Computed values

According to r²SCAN-L, a neutral antimony-on-silicon antisite defect in Ni9SiSb2 (P4/mmm) (relative to the pure elements, supercell of 48 atoms) (remark: doubtful: it includes the strain energy of another functional's geometry) has a defect formation energy of 1.52 eV.
According to r2SCAN meta-GGA, the (110) surface of Ba2Zr3O8 (C2/m) (17.2 Å film) has an electron affinity of 1.03 eV.
According to SOGGA11, ZrRhCuSi2 (I-4m2) has a density of states within about 0.4 eV of the Fermi level of 0.527 states/eV per atom.
According to DFT-LDA, the (100) facet of Rb2HgGeSe4 (I-4) (7.7 Å thick) has an ionization potential of 5.29 eV.
According to RPA@r²SCAN, Hf6CN (P312) has an energy of formation of -0.69 eV per atom.
At the mTASK level, the (100) facet of potassium hydrogen sulfide (Cmcm) (7.0 Å thick) shows an ionization potential of 4.50 eV.
At the DFT (PBEsol) level, a neutral ruthenium vacancy defect in LaRuSn (C2/m) (36-site supercell) shows a density of states within about 0.4 eV of the Fermi level of 0.530 states/eV per atom.
According to r²SCAN+rVV10, Nb substituting for Se (site 1 of 2) in beta-SeO2 (Pmc21) (1 in 8) (remark: doubtful) has a largest spin moment on one atom of 0.430 μB.
According to r2SCAN meta-GGA, the (001) facet of Cu3Nb2O8 (P-1) (11.5 Å thick) (remark: not the ground state) has a mean distance to the nearest neighbour of 1.881 Å, a distance between the film's outermost nuclei of 11.62 Å and a shortest distance between two atoms of 1.814 Å.
At the HSE06 hybrid DFT level, germanium at the antimony position (site 4 of 6) in In5Al3Sb8 (Amm2) (on 1 of 16 sublattice sites) (remark: doubtful: it includes the strain energy of another functional's geometry) shows a substitution energy of 1.16 eV.
According to r²SCAN+rVV10, thallium at the tin position (site 1 of 3) in Sn5O6 (P21/c) (x_Tl = 10%) has a lattice constant a of 12.93 Å, a lattice constant b of 4.906 Å, a lattice constant c of 5.961 Å, a mean distance from the doped site to its 6 nearest neighbours of 2.252 Å and a change in volume per atom of -0.299 %.
According to r2SCAN meta-GGA, neutral interstitial hydrogen in BTO (C2/m) (relative to the pure elements, supercell of 30 atoms) has a defect formation energy of 0.85 eV.